Computed values

1. GdMg₃ (space group Pm3̄m): r2SCAN net magnetic moment μ 0.0 μ_B/atom
2. KLuPtHfO6 (space group R3): r2SCAN+rVV10 net magnetic moment μ 0.0 μ_B/atom
3. Y₂GeTe (space group I4₁/amd): PBE net magnetic moment μ 0.0 μ_B/atom
4. CsTcH₈ (space group Cc): r2SCAN net magnetic moment μ 0.0 μ_B/atom
5. Sc₃NiSi₃ (space group Imm2): PBE net magnetic moment μ 0.0 μ_B/atom
6. BaMnTc₂O₆ (space group P4₂mc): r2SCAN+U net magnetic moment μ 0.0 μ_B/atom
7. copper diselenite (space group C2/c): r2SCAN net magnetic moment μ 0.0 μ_B/atom
8. LiNi₄FeF₁₂ (space group I4₁md): r2SCAN+U net magnetic moment μ 0.0 μ_B/atom
9. Li₂SrAs₂ (space group I4/mmm): r2SCAN net magnetic moment μ 0.0 μ_B/atom
10. ScCrF₅ (space group C2/c): r2SCAN+U+rVV10 net magnetic moment μ 0.0 μ_B/atom
11. Cr₃VCl₈ (space group C2/m): r2SCAN+rVV10 net magnetic moment μ 0.6 μ_B/atom
12. CoCrS2 (space group R-3m): PBE net magnetic moment μ 0.0 μ_B/atom
13. K2Ta2WO9 (space group P4mm): r2SCAN net magnetic moment μ 0.0 μ_B/atom
14. AuCd (space group P31m): r2SCAN net magnetic moment μ 0.0 μ_B/atom
15. InBr (space group Cmcm): r2SCAN net magnetic moment μ 0.0 μ_B/atom
16. Tl3(CO3)Cl (space group Cm): PBEsol net magnetic moment μ 0.0 μ_B/atom
17. TlPtO₃ (space group C2/m): rev-vdW-DF2 net magnetic moment μ 0.0 μ_B/atom
18. SrBeScF7 (space group P21/m): r2SCAN net magnetic moment μ 0.0 μ_B/atom
19. Co₂CrBr₆ (space group Pnnm): r2SCAN+U+rVV10 net magnetic moment μ 0.0 μ_B/atom
20. CuMnVO₄ (space group Imma): r2SCAN+U net magnetic moment μ 0.7 μ_B/atom
21. ferric oxyhydroxide (space group P2₁3): r2SCAN+U net magnetic moment μ 0.0 μ_B/atom
22. Mg2FeH4 (space group Cmcm): r2SCAN net magnetic moment μ 0.0 μ_B/atom
23. Mg₂HfBr₆ (space group P3m1): r2SCAN+rVV10 net magnetic moment μ 0.0 μ_B/atom
24. YCuGe (space group P63mc): PBE net magnetic moment μ 0.0 μ_B/atom